Simulation summary

| Compound | Symmetry | Case | Theory | Remark | Result |
|---|---|---|---|---|---|
| Al-doped polar orthorhombic Hf0.75Zr0.25O2 (Pca2₁) with Al on 12.5% of cation sites and charge-compensating vacancies on 3.12% of O sites | - | unstressed, disorder represented by a single Hf21Zr7Al4O62 quasirandom cell | LDA | not checked against measurements | cell parameter a 5.190 Å; b 4.945 Å; lattice constant c 4.989 Å |
| bond scission of adsorbed CH3CN that gives CH2CN* and H* on molybdenum (110) | - | - | rev-vdW-DF2 | - | length of the breaking C-H bond in the transition state 1.61 Å; imaginary frequency of the transition state (magnitude, rigid slab) 1029 1/cm; total net Bader charge of the adsorbed species in the TS geometry -1.42 e; E_ZPE(TS) − E_ZPE(IS) -0.17 eV |
| Mg-doped wurtzite ZnO with Mg on 66.7% of cation sites | - | (0001) film, biaxial strain ε = -3%, one quasi-random cation arrangement in a Mg32Zn16O48 cell | PBEsol | not checked against measurements | k_t² 7.9 % |
| an isolated pair of neutral Pd and Ag atoms | - | lowest electronic state found, head-on collision, by centre-of-mass energy | scalar-relativistic Hartree-Fock | not checked against measurements | r_min(E = 1 eV) 2.181 Å; r_min(E = 3 eV) 2.000 Å; r_min(E = 10 eV) 1.746 Å; r_min(E = 30 eV) 1.491 Å; r_min(E = 100 eV) 1.198 Å; r_min(E = 300 eV) 0.939 Å |
| oxidation of the Si–Si bond in the silicon cluster model SiH2(OH)–SiH(SiH3)2 by aqueous peracetic acid | - | multistep oxidation in 1 M etchant with 3 extra explicit solvent waters | LC-ωPBE-D3(BJ)/SMD//B3LYP-D4 | this method missed its lab check | relative Gibbs energy of the pre-reactive complex (25 °C, separated reactants as zero) 22.2 kJ mol⁻¹; ΔG(INT1, adduct) at 25 °C relative to separated reactants 76.5 kJ mol⁻¹; second-intermediate free energy referenced to the free reactants (adduct, 25 °C) 32.4 kJ mol⁻¹; Gibbs energy of the third transition state relative to the separated reactants (Si-O forms, Si-Si breaks, O-O breaks and 2 H transfers, 25 °C) 99.8 kJ/mol; Gibbs energy ΔG of the post-reactive complex relative to the reactants at infinite separation (25 °C) -487.8 kJ mol⁻¹ |
| baddeleyite-type hafnium oxide | - | H–N complex (H_i–N_i), N↑ − N↓ equivalent to 1 μB at q = +3 and 0 μB at q = +2, higher-lying local minimum at q = +2 | HISS | the pair isn't bound at some charges; this method missed its lab check | (+3/+2) triple donor level above the valence band 2.44 eV; (+3/+2) triple donor level below the conduction band 4.13 eV |
| low-density amorphous structure of InGaZnO4 at 4.75 grams per cubic centimetre | - | In atom (with a share of the trapped electrons; neighbours O at 2.20, 2.21 and 2.22 Å; nearest metal In at 2.81 Å; 2.24 Å from the defect) at an O vacancy (charge 0; the missing O was bonded to 3 In and 1 Ga; nearest metals In at 2.0 Å, Ga at 2.0 Å, In at 2.2 Å, In at 2.5 Å and Zn at 3.5 Å) | HSE06 ΔSCF on r2SCAN geometries | not checked against measurements; a learned potential made the glass | In 3d XPS binding energy shift vs. the mean over In atoms in the defect-free film 0.18 eV |
| a-Al2O3 with a surface OH coverage of 7.2 per nm² | - | reaction MoCp2H2 → MoH(C5H5)2* + H* (MoCp2H2 = bis(cyclopentadienyl)dihydridomolybdenum), at a gas pressure of 10 Pa, in a 1.11 nm² simulation cell | transition-state theory on HSE06-D3(BJ)//r2SCAN+rVV10 | r2SCAN+rVV10 missed its lab check on sticking probabilities; one patch of a glass that a learned potential made; the product can fall back, so it assumes a further step that takes 1 s; the slab has a lower form; with estimated vibrations | log10 of the net turnover frequency in s⁻¹ at 150 °C, neglecting competing reactions -23.3; log10 of the net turnover frequency in s⁻¹ at 250 °C, neglecting competing reactions -21.2; log10 of the net turnover frequency in s⁻¹ at 350 °C, neglecting competing reactions -20.0; log10 of the net turnover frequency in s⁻¹ at 450 °C, neglecting competing reactions -19.2 |
| bare Ge(001)-2×1 surface | - | reaction SiH4(g) → SiH3* + H* (dissociative adsorption; SiH3 goes to the Ge atom and H to the Ga atom) at the two atoms of one dimer (bare Ge and bare Ga), 2.56 nm² simulation cell | transition-state theory on r2SCAN+rVV10 | this method missed its lab check on barriers | log₁₀ of the rate of crossing the barrier from the gas, per free site, in s⁻¹, at p = 1 Torr and T = 300 °C -0.6; log₁₀ of the rate of crossing the barrier from the gas, per free site, in s⁻¹, at p = 1 Torr and T = 400 °C 0.0; log₁₀ of the rate of crossing the barrier from the gas, per free site, in s⁻¹, at p = 1 Torr and T = 500 °C 0.4; log10[k(300 °C)/s⁻¹], starting from the adsorbed state 5.9; log10[k(400 °C)/s⁻¹], starting from the adsorbed state 6.8; log10[k(500 °C)/s⁻¹], starting from the adsorbed state 7.4 |
| gas-phase reaction SiCl3(NEt2) → SiHCl3 + EtN=CHMe | - | - | r2SCAN-D4//PBE0-D3(BJ) | not checked against measurements | ΔH_298K for the reaction 146.8 kJ mol⁻¹ |
| gaseous InMe(AsH3)⁺ | - | doublet, cation of: (arsine)(methyl)indium | ωB97X-D3(BJ) | - | Hirshfeld charge on In 0.61 e; Hirshfeld charge on the CH₃ ligand 0.01 e; Hirshfeld charge on the arsine ligand 0.38 e; Hirshfeld atomic spin population of indium 0.60; Hirshfeld spin population on the methyl ligand 0.31; Hirshfeld spin population on the arsine ligand 0.09 |
| hydrogen interstitial (H_i) in a-In-Ga-Zn-O with In:Ga:Zn = 3:1:2 | - | O–(2 In, 1 Zn) sites, mean value | r²SCAN | a learned potential made the glass; not checked against measurements | energy relative to the average O site, charge +1 -0.30 eV |
| cubic gallium arsenide (GaAs) | No. 216 | compressive loading in the [100] direction, uniaxial stress state | r²SCAN | - | min. phonon freq. (18% compressive strain, small-supercell q-points, excl. Γ acoustic modes, imaginary if < 0) 1.83 THz |
| CoH(PF3)4(ads) → CoH(PF3)3(ads) + PF3(ads) on mixed-terminated (Co/Si) CoSi(100) | - | - | harmonic transition-state theory on RPBE//rev-vdW-DF2 | only an estimate, as no saddle converged; the reactant is unbound in this method, so this means little | log10 k_fwd (s⁻¹) at 200 °C 0.5; log10 k_fwd (s⁻¹) at 300 °C 2.4; log10 k_fwd (s⁻¹) at 400 °C 3.7 |
| Ge-doped tetragonal Hf0.5Zr0.5O2 (P42/nmc) with 9.38% of the cation sites substituted | - | unstressed, disorder represented by a single Zr15Hf14Ge3O64 quasirandom cell | r2SCAN+rVV10 | this method missed its lab check; the tetragonal cell is distorted, and is tetragonal only on average; functionals disagree widely | one third of the trace of the static dielectric tensor at fixed strain 43.6; smallest principal value of εr^S (static) 18.0; intermediate principal static dielectric constant at constant strain 47.3; ε_max^S (static, largest principal value) 65.5 |
| B1 magnesium oxide | - | Nb dopant on a Mg site (Nb_Mg), neutral charge state, spin moment 3 μB, defect density 1×10²⁰ cm⁻³ | HSE06 (partly with r2SCAN force constants) + T-matrix and Boltzmann transport | the same calculation in r2SCAN missed its lab check; leaves out scattering by the defect's spin or reorientation | lattice thermal conductivity κL at room temperature for a boundary mean free path of 20 nm 16.7 W/m·K; lattice thermal conductivity κL at room temperature for a boundary mean free path of 100 nm 25.2 W/m·K; lattice thermal conductivity κL at room temperature for a boundary mean free path of 1000 nm 33.1 W/m·K |